{"formula": "YO(NO3)", "sg": "Pcca", "xc": "r2SCAN+rVV10", "mean net atomic charge of Y from Bader analysis [e]": 2.26, "mean net atomic charge of N from Bader analysis [e]": 0.93, "mean net atomic charge of O from Bader analysis [e]": -0.80}
{"formula": "La5CuS8", "sg": "I-4", "xc": "r²SCAN", "mean net atomic charge of La from Bader analysis [e]": 1.90, "mean net atomic charge of Cu from Bader analysis [e]": 0.59, "mean net atomic charge of S from Bader analysis [e]": -1.26}
{"formula": "cubic BaF2", "sg": "Fm-3m", "xc": "r²SCAN", "mean net atomic charge of Ba from Bader analysis [e]": 1.72, "mean net atomic charge of F from Bader analysis [e]": -0.86}
{"formula": "Y2CuAuSn2", "sg": "Pm", "xc": "r²SCAN", "mean net atomic charge of Y from Bader analysis [e]": 1.71, "mean net atomic charge of Cu from Bader analysis [e]": -0.85, "mean net atomic charge of Au from Bader analysis [e]": -1.55, "mean net atomic charge of Sn from Bader analysis [e]": -0.51}